Calculated properties

[rVV10] Mg2Al2Se3Te2 in P-3m1: formation enthalpy = -0.87 eV atom⁻¹
[PET-OMat-S (machine-learned potential)] CaSnSSe in Pmm2: formation enthalpy = -1.23 eV atom⁻¹
[MS0] CdBe3STe3 in R3m: formation enthalpy = -0.49 eV atom⁻¹
[DFT (PBEsol)] copper indium nitride (Cu6In2N) in Fm-3m: formation enthalpy = 0.20 eV atom⁻¹
[vdW-DF-cx] Al2SeSCl2 in P-1 (remark: doubtful: it includes the strain energy of another functional's geometry): formation enthalpy = -1.30 eV atom⁻¹
[DFT (r2SCAN)] ZrNbTa2Ge2 in P4mm: formation enthalpy = -0.53 eV atom⁻¹
[DFT (r2SCAN)] Sr-Sn compound SrSn2 in I41/amd: formation enthalpy = -0.49 eV atom⁻¹
[DFT (PBEsol)] TaNbWMo3 in Pm (remark: doubtful: it relaxed to a cell whose proportions differ from the given one's by over 8%): formation enthalpy = -0.14 eV atom⁻¹
[DFT (LDA)] barium cadmium oxide (BaCdO2) in P3121 (remark: doubtful: it includes the strain energy of another functional's geometry): formation enthalpy = -2.07 eV atom⁻¹
[hybrid DFT (HSE06)] In2Al4AsSb5 in P3m1: formation enthalpy = -0.28 eV atom⁻¹
[DFT (r2SCAN)] Ti-Ir-Pt compound Ti4IrPt in P4/mmm: formation enthalpy = -0.77 eV atom⁻¹
[SevenNet-l3i5 (machine-learned potential)] GaGeS in R-3m (remark: doubtful: it includes the strain energy of another functional's geometry): formation enthalpy = -0.38 eV atom⁻¹